Q: What does r²SCAN-D4/SMD//B3LYP-D4 with no outer waters give for the displacement of one H2O from [Fe(H2O)6]²⁺(aq) by CN⁻(aq) to form [Fe(CN)(H2O)5]⁺(aq) (ligand, in any protonation state: cyanide) (remark: the same calculation in ωB97M-V/SMD missed its lab check; the method's mean absolute error on like measurements is 8.8 log units)?
A: The log10 of the binding constant at 25 °C is 11.1.

Task: estimate the LC-ωPBE-D3(BJ)/SMD//B3LYP-D4 with no outer waters result for the ligand substitution [Mn(H2O)6]²⁺ + HPO4²⁻ ⇄ [Mn(HPO4)(H2O)5]⁰ + H2O in aqueous medium (ligand, in any protonation state: phosphate) (remark: the same calculation in ωB97M-V/SMD missed its lab check; the method's mean absolute error on like measurements is 8.8 log units).
Answer: log10 of the binding constant at 25 °C 11.9

Q: What does ωB97M-V/SMD//B3LYP-D4 with no outer waters give for the aqueous equilibrium [SnF2(H2O)4]²⁺ + F⁻ ⇌ [SnF3(H2O)3]⁺ + H2O (remark: this method missed its lab check; the method's mean absolute error on like measurements is 8.1 log units)?
A: The log10 of the binding constant at 25 °C is 27.8 and the standard Gibbs energy of reaction at 25 °C is -159.0 kJ/mol.

Q: What does ωB97M-V/C-PCM//B3LYP-D4 with no outer waters give for the aqueous equilibrium [Cd(H2O)7]²⁺ + CH2N5⁻ ⇌ [Cd(CH2N5)(H2O)5]⁺ + 2 H2O (ligand, in any protonation state: 5-aminotetrazolate) (remark: the same calculation in ωB97M-V/SMD missed its lab check)?
A: The log10 of the binding constant at 25 °C is 7.0.

Q: What does ωB97M-V/SMD//B3LYP-D4 with 12 explicit outer waters give for the aqueous equilibrium [Ce(H2O)9]⁴⁺ + C2H4NO2⁻ ⇌ [Ce(C2H5NO2)(OH)(H2O)5]³⁺ + 3 H2O (ligand, in any protonation state: glycinate) (remark: this method missed its lab check; the method's mean absolute error on like measurements is 1.8 log units)?
A: The log10 of the binding constant at 25 °C is 11.7 and the standard Gibbs energy of reaction at 25 °C is -66.6 kJ/mol.

Q: What does r²SCAN-D4/SMD//B3LYP-D4 with no outer waters give for the ligand substitution [Cd(HO2)(H2O)5]⁺ + HO2⁻ → [Cd(HO2)2(H2O)4] + H2O in aqueous solution (ligand, in any protonation state: peroxide) (remark: the same calculation in ωB97M-V/SMD missed its lab check; the method's mean absolute error on like measurements is 8.8 log units; a structure keeps a stray imaginary mode)?
A: The log10 of the binding constant at 25 °C is 8.2.

Q: What does r²SCAN-D4/SMD//B3LYP-D4 with no outer waters give for [MnF(H2O)5]⁺(aq) + F⁻(aq) ⇌ [MnF2(H2O)4](aq) + H2O (remark: the same calculation in ωB97M-V/SMD missed its lab check; the method's mean absolute error on like measurements is 8.8 log units)?
A: The log10 of the binding constant at 25 °C is 11.8.

Q: What does LC-ωPBE-D3(BJ)/SMD//B3LYP-D4 with no outer waters give for the aqueous-phase complex formation equilibrium [In(H2O)6]³⁺ + NO3⁻ ⇄ [In(NO3)(H2O)5]²⁺ + H2O (ligand, in any protonation state: nitrate) (remark: the same calculation in ωB97M-V/SMD missed its lab check; the method's mean absolute error on like measurements is 8.8 log units)?
A: The log10 of the binding constant at 25 °C is 2.3.

Task: estimate the ωB97M-V/C-PCM//B3LYP-D4 with no outer waters result for the aqueous equilibrium [Au(H2O)4]³⁺ + C2H8N2 ⇌ [Au(C2H8N2)(H2O)2]³⁺ + 2 H2O (ligand, in any protonation state: ethylenediamine) (remark: the same calculation in ωB97M-V/SMD missed its lab check).
Answer: log10 of the binding constant at 25 °C 59.0

Task: estimate the PBE0-D3(BJ)/SMD//B3LYP-D4 with no outer waters result for the aqueous equilibrium [In(H2O)6]³⁺ + F⁻ ⇌ [InF(H2O)5]²⁺ + H2O (remark: the same calculation in ωB97M-V/SMD missed its lab check; the method's mean absolute error on like measurements is 8.8 log units).
Answer: log10 of the binding constant at 25 °C 21.0

Q: What does ωB97M-V/SMD//B3LYP-D4 with 12 explicit outer waters plus a DLPNO-CCSD(T) correction found without them give for the conversion of [Zn(H2O)6]²⁺ to dissolved [Zn(C2H2O2S)(H2O)4] in water with uptake of one C2H2O2S²⁻ and loss of 2 H2O (ligand, in any protonation state: thioglycolate) (remark: the same calculation in ωB97M-V/SMD missed its lab check; the method's mean absolute error on like measurements is 2.3 log units)?
A: The log10 of the binding constant at 25 °C is 11.0.

Task: estimate the r²SCAN-D4/SMD//B3LYP-D4 with no outer waters result for the reaction of [Cu(H2O)6]²⁺ with C3H4N2 in water to give [Cu(C3H4N2)(H2O)4]²⁺ and 2 H2O (ligand, in any protonation state: imidazole) (remark: the same calculation in ωB97M-V/SMD missed its lab check; the method's mean absolute error on like measurements is 8.8 log units).
Answer: log10 of the binding constant at 25 °C 6.1

Task: estimate the PBE0-D3(BJ)/SMD//B3LYP-D4 with no outer waters result for the aqueous equilibrium [Ag(H2O)5]⁺ + C6H5N3 ⇌ [Ag(C6H5N3)(H2O)3]⁺ + 2 H2O (ligand, in any protonation state: benzotriazole) (remark: the same calculation in ωB97M-V/SMD missed its lab check; the method's mean absolute error on like measurements is 8.8 log units; a structure keeps a stray imaginary mode).
Answer: log10 of the binding constant at 25 °C 0.6

Q: What does r²SCAN-D4/SMD//B3LYP-D4 with 12 explicit outer waters give for aqueous complex formation ([Ru(H2O)6]^2+ + C2H4NO2^- = [Ru(C2H4NO2)(H2O)4]^+ + 2 H2O) (ligand, in any protonation state: glycinate) (remark: the same calculation in ωB97M-V/SMD missed its lab check; the method's mean absolute error on like measurements is 1.9 log units; a structure keeps a stray imaginary mode)?
A: The log10 of the binding constant at 25 °C is 11.9.

Task: estimate the ωB97M-V/SMD//B3LYP-D4 with no outer waters result for the aqueous ligand substitution [RuF5(H2O)]²⁻ + F⁻ → [RuF6]³⁻ + H2O (remark: this method missed its lab check; the method's mean absolute error on like measurements is 8.1 log units).
Answer: log10 of the binding constant at 25 °C 5.0 and standard Gibbs energy of reaction at 25 °C -28.3 kJ/mol

Task: estimate the PBE0-D3(BJ)/SMD//B3LYP-D4 with 12 explicit outer waters result for the aqueous equilibrium [CeF2(H2O)6]²⁺ + F⁻ ⇌ [CeF3(H2O)5]⁺ + H2O (remark: the same calculation in ωB97M-V/SMD missed its lab check; the method's mean absolute error on like measurements is 2.2 log units).
Answer: log10 of the binding constant at 25 °C 7.4

Q: What does LC-ωPBE-D3(BJ)/SMD//B3LYP-D4 with no outer waters give for the ligand substitution [Al(C2H3O2)2(H2O)4]⁺ + C2H3O2⁻ → [Al(C2H3O2)3(H2O)3] + H2O in aqueous solution (ligand, in any protonation state: acetate) (remark: the same calculation in ωB97M-V/SMD missed its lab check; the method's mean absolute error on like measurements is 8.8 log units)?
A: The log10 of the binding constant at 25 °C is 9.6.

Q: What does LC-ωPBE-D3(BJ)/SMD//B3LYP-D4 with no outer waters give for [AlF2(H2O)4]⁺(aq) + F⁻(aq) ⇌ [AlF3(H2O)3](aq) + H2O (remark: the same calculation in ωB97M-V/SMD missed its lab check; the method's mean absolute error on like measurements is 8.8 log units)?
A: The log10 of the binding constant at 25 °C is 18.5.

Q: What does LC-ωPBE-D3(BJ)/SMD//B3LYP-D4 with no outer waters give for the aqueous-phase complex formation equilibrium [Ga(H2O)6]³⁺ + C2H2N3⁻ ⇄ [Ga(C2H3N3)(OH)(H2O)4]²⁺ + H2O (ligand, in any protonation state: 1,2,3-triazole) (remark: the same calculation in ωB97M-V/SMD missed its lab check; the method's mean absolute error on like measurements is 8.8 log units)?
A: The log10 of the binding constant at 25 °C is 19.6.

Task: estimate the r²SCAN-D4/SMD//B3LYP-D4 with 12 explicit outer waters result for the aqueous-phase ligand exchange equilibrium [Ga(H2O)6]³⁺ + NH2OH ⇄ [Ga(NH2OH)(H2O)5]³⁺ + H2O (ligand, in any protonation state: hydroxylamine) (remark: the same calculation in ωB97M-V/SMD missed its lab check; the method's mean absolute error on like measurements is 1.9 log units).
Answer: log10 of the binding constant at 25 °C 3.0

Task: estimate the r²SCAN-D4/SMD//B3LYP-D4 with 12 explicit outer waters result for the aqueous equilibrium [Sc(H2O)7]³⁺ + HPO4²⁻ ⇌ [Sc(HPO4)(H2O)5]⁺ + 2 H2O (ligand, in any protonation state: phosphate) (remark: the same calculation in ωB97M-V/SMD missed its lab check; the method's mean absolute error on like measurements is 1.9 log units).
Answer: log10 of the binding constant at 25 °C 8.3

Q: What does ωB97M-V/SMD//B3LYP-D4 with 12 explicit outer waters give for the aqueous equilibrium [Ni(SO4)(H2O)5] + SO4²⁻ ⇌ [Ni(SO4)2(H2O)4]²⁻ + H2O (ligand, in any protonation state: sulfate) (remark: this method missed its lab check; the method's mean absolute error on like measurements is 1.8 log units; a structure keeps a stray imaginary mode)?
A: The log10 of the binding constant at 25 °C is 0.5 and the standard Gibbs energy of reaction at 25 °C is -2.8 kJ/mol.

Task: estimate the PBE0-D3(BJ)/SMD//B3LYP-D4 with 12 explicit outer waters result for the aqueous complexation reaction [In(H2O)6]³⁺ + C7H4O3²⁻ = [In(C7H5O3)(OH)(H2O)4]⁺ + H2O (ligand, in any protonation state: salicylate) (remark: the same calculation in ωB97M-V/SMD missed its lab check; the method's mean absolute error on like measurements is 2.2 log units).
Answer: log10 of the binding constant at 25 °C 15.6

Q: What does ωB97M-V/SMD//B3LYP-D4 with 12 explicit outer waters give for the aqueous equilibrium [Ce(H2O)8]³⁺ + H3SiO4⁻ ⇌ [Ce(H3SiO4)(H2O)7]²⁺ + H2O (ligand, in any protonation state: silicate) (remark: this method missed its lab check; the method's mean absolute error on like measurements is 1.8 log units)?
A: The log10 of the binding constant at 25 °C is 5.0 and the standard Gibbs energy of reaction at 25 °C is -28.8 kJ/mol.